Compound & Space group & Method & Mean atomic volume [A^3/atom] \\
\hline
W$_5$O$_{14}$ & Cmmm & r²SCAN & 13.6 \\